Calculated properties

- trigonal Hf4 S3 Se5 (space group #156), P on the Se site (P_Se) (site 4 of 5), substitution level 1/20: r2SCAN+D3(BJ) lattice constant a 3.704 Å, lattice constant c 24.19 Å, mean distance from the doped site to its 3 nearest neighbours 2.538 Å, change in volume per atom -0.817 %
- SrGe2 (space group R-3m), (11-20) surface, 8.2 Å film: HSE ionization energy 3.25 eV
- SrNi2V2O8 (space group R-3): r²SCAN lattice constant a 4.968 Å, lattice constant c 21.57 Å
- Zr4Ti2BSb2 (space group Amm2): GGA-PBEsol calculated band gap 0.00 eV
- triclinic C6 Nb2 Ta3 Ti1 (space group #1), neutral Ta vacancy (V_Ta) (site 2 of 3), cell size N_atoms = 24: r²SCAN mean outward shift of the defect site's first shell of neighbours 0.058 Å, largest shift of a host atom 0.099 Å
- rhombohedral Ba1 Ga2 Ir1(11-20) surface (space group #166), 12.8 Å slab: r²SCAN surface energy 0.96 J/m2
- monoclinic Cd8 S3 Se3 Te2 (space group #6), neutral interstitial H atom (H_i), cell size N_atoms = 32: r2SCAN+rVV10 calculated widest gap near the Fermi level 0.867 eV, calculated gap between filled and empty levels 0.000 eV
- tetragonal Mo2 Rh1 V3(1 0 1) surface (space group #123), 5.7 Å slab: GGA-PBEsol density of states within about 0.2 eV of the Fermi level 1.231 states/eV per atom
- orthorhombic C2 K1 Na1(0 1 0) surface (space group #62), 13.6 Å slab: r²SCAN electron affinity 0.75 eV
- monoclinic Rh1 Y6 Zn1 (space group #12), Ag on the Zn site (Ag_Zn), substitution level 1/4: vdW-DF3-opt1 density of states within about 0.4 eV of the Fermi level 1.308 states/eV per atom
- tetragonal C2 Ru1 U2(0 0 1) surface (space group #139), 12.3 Å slab: GGA-PBEsol (remark: doubtful) net magnetic moment 0.28 μB/atom
- cubic Cu1 Ni1 Ta1 Zn1 (space group #216), Au on the Zn site (Au_Zn), substitution level 1/8: HSE density of states within about 0.4 eV of the Fermi level 0.343 states/eV per atom
- SrBiAs (space group C2/c), K substituting for Sr, 1 in 10: HSE substitution energy 1.63 eV
- tetragonal Mn1 Nb2 Si2(1 0 0) surface (space group #127), 6.3 Å slab: r²SCAN (remark: not the ground state) net magnetic moment 0.42 μB/atom
- orthorhombic Cu1 Ga2 Pt1 Sr1 (space group #67), Al on the Ga site (Al_Ga) (5-fold site), substitution level 1/12: GGA-PBEsol density of states within about 0.4 eV of the Fermi level 0.469 states/eV per atom
- Nb8Fe (space group Fmmm), (010) surface, 19.4 Å film: MEAM (force field) surface energy 2.53 J/m2
- orthorhombic Hf4 Pd1 Rh1 (space group #65): HSE (remark: doubtful: it includes the strain energy of another functional's geometry) formation energy -0.64 eV/atom
- rhombohedral Bi2 Se6 Sr3 (space group #166), Ge on the Bi site (Ge_Bi), substitution level 1/6: HISS (remark: doubtful) calculated widest gap near the Fermi level 0.909 eV
- Mg3La4Ag (space group P4/mmm), neutral N interstitial, 32-atom cell: GGA-PBEsol density of states within about 0.4 eV of the Fermi level 0.965 states/eV per atom
- orthorhombic Ba3 Si6 Sr1 (space group #38): GAM (remark: doubtful: it includes the strain energy of another functional's geometry) energy of mixing from Sr2Si3 and Ba2Si3 in the Cmcm structure 2.274 meV/atom
- orthorhombic Ni2 Sc5 Sn1 (space group #69), neutral Ni-on-Sn antisite (Ni_Sn), supercell size: 32 atoms, reference: pure elements: PET-OMat-S (machine-learned potential) formation energy 1.17 eV
- LaTiO3 (space group C2/m): HISS+SOC (remark: doubtful) calculated smallest direct gap 0.560 eV; vs experimental value: LaTiO3 (orthorhombic perovskite, Pbnm, Pnma): band gap 0.2 eV
- LaY3AgAu (space group I4/mmm): GGA-PBEsol calculated band gap 0.00 eV
- hexagonal K1 Sb1 Sr1 (space group #194): HISS calculated smallest direct gap 1.351 eV